Computed values

PdSe2 [Pa-3, #205], Ag substitutional on Pd (Ag_Pd), substituted fraction x = 1/8
functional: PBEsol
lattice constant a: 6.189 Å
mean distance from the doped site to its 6 nearest neighbours: 2.700 Å
change in volume per atom: 1.801 %